crystal & system & functional & remark & quadrupole coupling eQVzz/h of ⁷⁵As [MHz] & net spin on the atom (in its Voronoi cell) [electrons] \\
\hline
zincblende gallium(III) arsenide & $\mathrm{V_{Ga}}$–$\mathrm{Sn_{Ga}}$ pair, charge -1, spin 1/2, about C1 symmetry, nucleus: As with 3 Ga at 2.42 to 2.45 Å, 3.66 Å from the atom with the most spin & DD-PBE0 on HSE06 geometries & probably depends on the cell's size; sensitive to the k-mesh & -47.8 & 0.046 \\